{"formula": "reaction Mo((CH3)3CN)2(N(CH3)2)2* → Mo(CH3C(CH2)(CH3)N)((CH3)3CN)(N(CH3)2)2* + H* on Mo(110) precovered with 4.6 NH per nm²", "case": "A = 1.75 nm²", "xc": "rev-vdW-DF2", "remark": "this method missed its lab check on clean surfaces' barriers", "E_a from the adsorbed reactant [eV]": 0.76, "transition-state level on the energy profile, with the gas-phase reactant as zero [eV]": -2.74, "transition-state energy relative to that on the clean surface, both referenced to the gas phase [eV]": 1.18}